Simulation summary

Within r²SCAN, Fe5Si2B (110) (I4/mcm, No. 140) (outermost layer half a plane of Fe2Si2, subsurface 2 Fe) is found to have a direction-averaged surface stress (tensile positive) of 3.2 N/m.

Hf2Y2N3 (001) (C2/m, No. 12) (outermost layer Hf, subsurface N) was studied in r²SCAN, where its direction-averaged surface stress (tensile positive) equals 1.1 N/m.

The (111) surface of Ba2PtZn3 (Fmmm) (ending in 2 Zn over 2 Ba) was studied in r²SCAN, where its direction-averaged surface stress (tensile positive) equals 0.3 N/m.

Bi3Ca5O (101) (I4/mcm, No. 140) (outermost layer half a plane of Ca, subsurface Bi) was studied in r2SCAN+rVV10, where its direction-averaged surface stress (tensile positive) equals 0.7 N/m.

TeSe2 (01-18) (R-3m, No. 166) (outermost layer Se, subsurface Te) was studied in r2SCAN+rVV10, where its direction-averaged surface stress (tensile positive) equals 0.2 N/m.

Within r2SCAN+rVV10, the (310) surface of Na2AuBi (Cmcm) (ending in Bi over Na) is found to have a direction-averaged surface stress (tensile positive) of -0.1 N/m.

The (103) surface of AgIn5Te8 (P-42m) (ending in half a plane of AgIn over 2 Te) was studied in r2SCAN+rVV10, where its direction-averaged surface stress (tensile positive) equals 0.2 N/m.

Zn3Y2Ge (111) (Fmmm, No. 69) (outermost layer 2 Zn, subsurface 2 Y) was studied in r²SCAN, where its direction-averaged surface stress (tensile positive) equals 0.8 N/m.